[LDA+U] SnCa2O4 in Pbam: computed largest gap near E_F = 2.769 eV, computed occupied-unoccupied gap = 2.769 eV; vs lab value: band gap 5.05 eV
[hybrid DFT (HSE06)] AlGa5As4Sb2 in Pmm2: computed largest gap near E_F = 0.996 eV, computed occupied-unoccupied gap = 0.996 eV